Relaxed structures from a DFT study of interstitial O near the interface of SiO2 on the polar faces of GaN

They can include metastable forms and reference structures, such as a clean host or a free molecule. Learned potentials proposed many of the starting structures, and made any amorphous part.

A periodic cell (Ga158H12N150O147Si66, charge -2), relaxed in HSE06:
533
Lattice="11.0371 11.4701 0 -11.9201 11.4701 0 0.483 -0.349 25.1699" pbc="T T T"
N -9.188 8.861 0.42
N 2.295 8.859 0.435
N -3.032 7.221 0.52
N -3.463 18.687 0.463
N -6.897 11.122 0.608
N 4.578 11.119 0.594
N -2.112 4.206 0.694
N 3.214 5.746 0.71
N 0.106 6.497 0.717
N -6.078 8.019 0.688
N 5.404 8.013 0.668
N -2.554 15.656 0.677
N -5.683 16.357 0.73
N 5.796 16.361 0.744
N 2.775 17.205 0.699
N -0.331 17.952 0.695
N 0.998 3.491 0.84
N -0.783 9.574 0.83
N -3.775 10.356 0.849
N 7.703 10.361 0.808
N -10.047 11.938 0.838
N 1.435 11.936 0.842
N 0.558 14.939 0.837
N -1.222 21.046 0.798
N -1.182 1.211 0.889
N -1.625 12.669 0.908
N -4.741 13.401 0.903
N 6.735 13.41 0.88
N -7.826 14.206 0.967
N 3.654 14.198 0.965
Ga -7.418 9.356 1.218
Ga 4.066 9.351 1.213
Ga -3.917 16.913 1.236
Ga 1.432 18.536 1.242
Ga -1.676 19.213 1.22
Ga -3.481 5.448 1.276
Ga 1.87 7.072 1.268
Ga -1.239 7.747 1.268
Ga -4.297 8.554 1.34
Ga 7.188 8.553 1.286
Ga -10.465 10.098 1.305
Ga 1.016 10.096 1.319
Ga -8.216 12.365 1.348
Ga -0.813 16.208 1.339
Ga -2.525 2.451 1.417
Ga 2.75 4.01 1.44
Ga -0.371 4.755 1.366
Ga 4.989 6.209 1.366
Ga -5.177 11.59 1.399
Ga 6.301 11.597 1.365
Ga 3.262 12.359 1.353
Ga -2.963 13.913 1.439
Ga 2.307 15.473 1.433
Ga 4.541 17.68 1.372
Ga 0.551 1.723 1.476
Ga -2.043 10.897 1.499
Ga 9.437 10.903 1.456
Ga 0.107 13.178 1.499
Ga -6.056 14.667 1.527
Ga 5.421 14.667 1.527
N 1.877 7.05 3.246
N -1.254 7.781 3.249
N 7.158 8.538 3.226
N -7.407 9.322 3.21
N 4.069 9.32 3.206
N -3.887 16.959 3.219
N 1.444 18.517 3.21
N -1.693 19.243 3.198
N -0.357 4.733 3.318
N -3.446 5.508 3.26
N 4.966 6.257 3.302
N -4.315 8.542 3.286
N 0.998 10.072 3.277
N 6.278 11.608 3.313
N -8.259 12.368 3.319
N 3.211 12.365 3.324
N -0.8 16.182 3.285
N 4.521 17.732 3.308
N 0.562 21.547 3.256
N 0.567 1.696 3.385
N 2.746 3.985 3.367
N -2.09 10.847 3.418
N 9.387 10.86 3.374
N -5.193 11.593 3.351
N 0.117 13.147 3.414
N -2.996 13.911 3.385
N 8.477 13.93 3.358
N -6.075 14.666 3.435
N 5.402 14.672 3.435
N 2.301 15.454 3.362
Ga -0.335 17.982 3.847
Ga 0.096 6.53 3.912
Ga -6.092 8.053 3.933
Ga 5.393 8.051 3.913
Ga 2.327 8.819 3.93
Ga 7.595 10.317 3.915
Ga -10.031 11.864 3.941
Ga 2.751 17.246 3.95
Ga -3.451 18.728 3.881
Ga 1.884 20.28 3.907
Ga -1.208 21.015 3.895
Ga -1.213 1.199 3.967
Ga 0.978 3.483 3.998
Ga -2.131 4.249 3.967
Ga 3.197 5.775 3.953
Ga -3 7.269 3.954
Ga -0.763 9.545 3.953
Ga -3.872 10.317 3.989
Ga -6.963 11.083 3.966
Ga 4.52 11.084 3.951
Ga 1.447 11.849 3.965
Ga -1.66 12.643 4.025
Ga -4.757 13.374 4.018
Ga 6.727 13.379 4.004
Ga -7.858 14.153 4.009
Ga 3.618 14.155 4.001
Ga 0.532 14.947 3.992
Ga -2.569 15.717 3.957
Ga -5.624 16.47 3.981
Ga 5.846 16.477 3.992
N 7.568 10.316 5.846
N -0.322 17.957 5.789
N -3.475 18.73 5.818
N -1.219 21.023 5.836
N -1.217 1.206 5.887
N 0.97 3.466 5.923
N -2.142 4.251 5.912
N 3.203 5.759 5.893
N 0.094 6.526 5.877
N -3.012 7.282 5.912
N -6.089 8.047 5.897
N 5.395 8.043 5.878
N 2.323 8.823 5.886
N -0.766 9.554 5.9
N -3.883 10.316 5.939
N -6.972 11.085 5.921
N 4.512 11.088 5.905
N 1.425 11.845 5.91
N -10.053 11.87 5.881
N -4.781 13.379 5.948
N 6.711 13.389 5.935
N 3.611 14.16 5.943
N 0.528 14.925 5.917
N -2.578 15.715 5.902
N -5.643 16.465 5.922
N 5.827 16.48 5.934
N 2.759 17.234 5.891
N 1.88 20.278 5.855
N -1.67 12.626 5.962
N -7.869 14.158 5.954
Ga 9.339 10.87 6.395
Ga -1.689 19.194 6.392
Ga -0.362 4.73 6.534
Ga 1.879 7.032 6.506
Ga -1.245 7.789 6.55
Ga 7.168 8.542 6.544
Ga -3.014 13.923 6.538
Ga 8.478 13.921 6.548
Ga -0.798 16.203 6.53
Ga 1.414 18.494 6.503
Ga 0.556 21.557 6.48
Ga 0.552 1.67 6.56
Ga 2.724 3.988 6.564
Ga -3.46 5.51 6.605
Ga 4.962 6.266 6.577
Ga -4.341 8.542 6.603
Ga -7.409 9.304 6.577
Ga 4.089 9.308 6.566
Ga 0.984 10.074 6.57
Ga -2.102 10.814 6.555
Ga -5.208 11.594 6.587
Ga 6.283 11.597 6.557
Ga -8.304 12.359 6.573
Ga 3.183 12.36 6.552
Ga 0.119 13.135 6.556
Ga -6.091 14.685 6.573
Ga 5.391 14.687 6.56
Ga 2.282 15.463 6.552
Ga -3.895 16.986 6.598
Ga 4.504 17.747 6.601
N 9.321 10.899 8.281
N -1.697 19.154 8.28
N 1.896 7.031 8.429
N 1.411 18.49 8.427
N 0.521 21.565 8.428
N 0.553 1.66 8.51
N 2.691 3.994 8.499
N -0.372 4.711 8.467
N 4.964 6.259 8.537
N -1.265 7.79 8.501
N 7.18 8.546 8.496
N -7.428 9.303 8.529
N 4.1 9.307 8.536
N 0.978 10.075 8.538
N -2.09 10.792 8.5
N -5.212 11.592 8.539
N 6.285 11.609 8.5
N -8.326 12.354 8.521
N 3.172 12.363 8.498
N 0.124 13.116 8.497
N -3.038 13.912 8.455
N 8.465 13.918 8.476
N -6.107 14.691 8.517
N 5.375 14.702 8.5
N 2.251 15.471 8.482
N -0.805 16.176 8.466
N -3.486 5.505 8.56
N -4.359 8.543 8.57
N -3.913 16.989 8.55
N 4.496 17.752 8.566
Ga -1.291 21.005 8.701
Ga 0.121 6.511 9.001
Ga -1.693 12.633 9.009
Ga -0.364 17.994 9.048
Ga -2.14 4.216 9.138
Ga 2.305 8.784 9.128
Ga 7.673 10.327 9.146
Ga 4.527 11.125 9.117
Ga 9.79 12.6 9.057
Ga -4.789 13.403 9.149
Ga 6.7 13.412 9.127
Ga -7.901 14.181 9.083
Ga 3.581 14.196 9.058
Ga -2.58 15.69 9.121
Ga 1.796 20.263 9.116
Ga 0.939 3.443 9.19
Ga 3.19 5.757 9.18
Ga -3.028 7.277 9.221
Ga 5.453 8.019 9.194
Ga -0.767 9.533 9.212
Ga -3.857 10.328 9.184
Ga -6.992 11.088 9.16
Ga -10.092 11.831 9.224
Ga 1.43 11.854 9.205
Ga 0.503 14.913 9.162
Ga 2.71 17.241 9.19
Ga -3.389 18.792 9.226
Ga -6.125 8.052 9.288
Ga -5.66 16.451 9.263
Ga 5.781 16.46 9.258
O -2.016 20.762 10.302
N 0.18 6.519 10.863
N -1.725 12.631 10.881
N 3.524 14.229 10.942
N 9.777 12.502 10.96
N -7.954 14.207 10.979
N -2.595 15.653 11.035
N -0.405 18.05 10.951
N 1.748 20.27 11.003
N -2.151 4.184 11.068
N 3.198 5.747 11.104
N 2.334 8.79 11.067
N -3.785 10.35 11.127
N 7.626 10.372 11.069
N -7.006 11.109 11.135
N 4.495 11.144 11.113
N -4.816 13.4 11.091
N 6.666 13.439 11.065
N 0.434 14.875 11.129
N 2.69 17.239 11.117
N 0.865 3.427 11.178
N -3.034 7.26 11.197
N 5.437 8.037 11.208
N -10.059 11.837 11.243
N 1.456 11.863 11.238
N -3.453 18.728 11.211
N -6.15 8.104 11.312
N -0.717 9.478 11.265
N -5.7 16.411 11.278
N 5.733 16.439 11.268
Ga 4.09 9.327 11.451
Ga -0.407 4.831 11.597
Ga 9.55 10.647 11.607
Ga -8.269 12.462 11.624
Ga -0.852 16.274 11.625
Ga -1.614 19.435 11.628
Ga -1.182 7.585 11.672
Ga -7.625 9.369 11.732
Ga -1.976 10.899 11.661
Ga -5.189 11.608 11.709
Ga 6.332 11.637 11.678
Ga 3.258 12.51 11.672
Ga -0.033 13.045 11.674
Ga 8.485 13.823 11.663
Ga -3.019 13.884 11.665
Ga 5.258 14.591 11.731
Ga 0.412 1.579 11.792
Ga 2.673 3.977 11.794
Ga -3.489 5.42 11.807
Ga 1.861 6.991 11.766
Ga -6.21 14.576 11.766
Ga 2.21 15.455 11.778
Ga -3.871 16.931 11.794
Ga 1.32 18.5 11.772
Ga 4.902 6.251 11.939
Ga -4.307 8.611 11.903
Ga 7.232 8.629 11.862
Ga 1.081 10.037 11.914
Ga 4.392 17.746 11.966
Ga 0.589 21.496 12.097
N -1.135 21.009 12.635
O -0.869 6.072 13.053
O -0.842 11.863 13.142
O 4.458 13.613 13.225
H 2.661 3.91 13.327
H 1.656 6.966 13.285
O -8.975 9.825 13.338
O -6.915 13.614 13.271
H 2.206 15.343 13.305
H 1.264 18.568 13.308
O -2.842 13.524 13.441
O 8.615 13.654 13.45
O -0.815 16.727 13.371
O -0.069 0.988 13.462
O -5.222 11.346 13.47
O 6.295 11.523 13.451
O -3.493 16.729 13.539
O -3.268 5.294 13.601
O 7.36 9.078 13.632
O 1.62 9.827 13.636
O -4.083 8.953 13.69
O 4.81 6.372 13.769
O 4.357 17.775 13.806
Si -1.97 12.43 14.227
Si -1.856 5.624 14.276
Si 7.208 10.533 14.325
Si 9.558 12.626 14.261
Si -2.096 16.811 14.317
Si -4.308 10.4 14.381
O 8.697 11.239 14.523
O -2.84 11.109 14.619
Si 4.525 13.952 14.827
O 3.181 8.051 14.943
Si -8.744 9.535 14.942
Si -6.824 13.956 14.861
Si 2.469 9.497 14.951
O 3.679 10.583 15.011
O -5.705 15.143 14.957
O 5.632 15.147 14.979
O -1.221 4.391 15.078
Si 3.978 6.656 15.117
O -8.094 8.088 15.095
O -7.71 10.713 15.243
Si 3.565 18.076 15.172
O -2.09 18.184 15.224
O 2.861 5.48 15.335
O -1.88 6.906 15.277
O 3.056 14.423 15.319
O -8.292 14.413 15.377
O -1.989 15.609 15.386
O 2.36 16.984 15.353
O -1.241 13.082 15.514
O -1.051 1.813 15.688
O 6.3 10.425 15.695
O 1.052 3.477 15.77
O -5.131 10.36 15.784
O 4.96 12.721 15.764
O -6.318 12.771 15.841
O 0.521 15 15.811
Si -0.534 3.297 16.045
Si 2.567 4.015 15.954
Si 4.864 11.118 15.98
Si 2.046 15.515 15.951
O 1.062 21.096 15.986
O -4.06 5.843 16.109
Si -6.474 11.189 16.134
Si -1.011 14.58 16.11
O -4.372 17.253 16.073
Si 6.409 15.775 16.249
O 1.547 9.581 16.273
Si -4.992 15.751 16.27
Si -3.187 18.351 16.384
O 4.875 6.769 16.509
Si -2.922 6.962 16.496
O -6.603 6.646 16.578
O 8.377 8.465 16.579
O 7.577 14.79 16.748
O -3.252 8.532 16.786
O -1.324 21.393 16.847
O -0.949 9.881 16.941
O -3.981 14.669 16.919
Si 0.19 21.091 17.343
Si 9.124 9.619 17.445
O -6.18 15.934 17.364
O 2.74 4.137 17.535
Si 0.552 9.591 17.515
O 4.391 10.804 17.502
O 2.303 15.594 17.524
O 5.322 15.855 17.456
O -1.029 3.499 17.597
Si -2.412 9.656 17.608
O -6.9 10.857 17.648
O 8.202 10.936 17.668
O -1.479 14.606 17.68
Si 5.383 5.968 17.845
O -2.296 6.452 17.902
O -3.291 10.996 17.875
Si 4.926 17.354 17.935
O -2.649 17.922 17.858
Si -2.561 3.232 18.101
Si -3.022 14.627 18.226
O 0.264 19.671 18.165
O 0.598 8.171 18.322
O -10.341 10.794 18.374
O 1.009 10.789 18.524
O 6.721 6.481 18.656
O -4.798 6.438 18.761
O 8.252 13.28 18.816
Si 2.875 4.899 18.924
O 4.175 5.872 18.917
Si 2.384 16.346 18.924
Si 4.559 11.292 19.032
Si 7.684 11.778 18.968
O 3.707 17.284 18.986
Si -3.67 17.482 19.039
O -2.474 20.613 18.968
Si -3.265 5.966 19.11
O -2.024 9.173 19.11
O -3.271 13.303 19.104
O -3.07 4.357 19.168
O 1.578 5.82 19.217
Si -6.868 11.311 19.185
Si -3.788 11.788 19.223
O 6.098 11.752 19.173
O -3.446 15.878 19.177
O 1.095 17.296 19.154
O 3.657 12.621 19.296
O -7.782 12.638 19.355
O -5.36 11.765 19.471
Si 0.634 18.806 19.5
Si 1.078 7.303 19.608
Si -10.591 11.342 19.891
O 3.042 3.69 19.966
O 4.141 10.04 20.012
Si 0.864 11.343 20.042
O 2.522 15.134 19.961
O 1.734 1.422 20.137
O -7.34 10.03 20.079
O 1.283 12.89 20.232
O 1.892 19.537 20.198
O 2.336 8.081 20.254
Si 9.558 10.1 20.274
O 8.279 11.074 20.309
O 10.82 11.1 20.251
Si -8.715 13.593 20.277
Si 2.764 13.576 20.267
O -3.248 18.179 20.427
O -2.784 6.633 20.494
Si -1.901 10.076 20.453
O -3.18 11.042 20.529
O -0.653 11.088 20.501
O -0.617 18.649 20.546
O -0.148 7.082 20.673
Si -8.558 9.38 20.932
Si 2.968 9.398 20.947
O -9.723 10.498 20.96
O 1.816 10.521 21.045
Si -1.598 7.336 21.339
Si -2.055 18.882 21.253
O -2.27 20.477 21.447
O -1.798 8.925 21.559
O -7.993 13.665 21.716
O 3.557 13.677 21.666
O -6.574 11.52 22.36
O 4.905 11.513 22.35
O -8.244 8.93 22.466
O 3.283 8.945 22.484
Si -7.097 12.952 22.829
Si 4.395 12.952 22.815
O -2.215 18.258 22.775
O -1.776 6.743 22.866
O -5.748 8.961 23.413
O 5.756 8.958 23.403
O 4.93 4.494 23.492
O -0.404 4.588 23.545
O 1.154 7.643 23.5
O 4.493 15.959 23.484
O -0.864 16.067 23.526
O 1.898 16.52 23.54
O 0.683 19.116 23.501
O -1.699 2.25 23.605
O -3.114 4.425 23.628
O 2.334 5.047 23.559
O 6.995 6.58 23.622
O -5.887 13.72 23.588
O -2.135 13.704 23.595
O 5.599 13.716 23.59
O -3.556 15.888 23.61
O 1.12 1.194 23.728
O -4.493 6.574 23.656
O 0.668 12.648 23.735
O 4.283 6.916 23.792
O -3.153 8.64 23.816
Si 2.308 8.704 23.779
O 8.348 8.653 23.77
Ga -5.882 10.698 23.795
O -1.58 10.658 23.845
Ga 5.598 10.692 23.783
O 9.905 10.678 23.817
O -4.14 11.223 23.822
O 7.338 11.231 23.786
O 3.844 18.384 23.798
Si 1.84 20.175 23.775
Ga 0.771 5.902 23.931
Si -2.94 7.058 23.948
O -9.843 10.206 23.852
O 1.651 10.199 23.864
O 3.242 12.518 23.94
Ga 0.329 17.362 23.911
Si -3.367 18.539 23.886
Si -1.687 3.785 24.043
O -8.223 12.498 23.97
Si -2.132 15.24 24.027
Ga -5.315 15.482 23.958
Ga 6.165 15.482 23.967
Ga -0.628 0.915 24.091
Si 3.781 5.391 24.085
Si -5.736 7.561 24.09
Si 5.747 7.555 24.071
Ga -1.077 12.367 24.107
Si 3.345 16.856 24.076
Si 8.441 10.18 24.214
Si -3.043 10.168 24.255
Si -9.616 11.749 24.256
Si 1.865 11.747 24.255
H 1.494 3.102 24.988
H -0.358 9.345 24.985
H -4.292 13.014 25.05
H 7.177 13.034 25.027
H 1.058 14.524 24.986
H -0.788 20.821 24.953
H -7.26 13.882 25.124
H 4.22 13.867 25.122
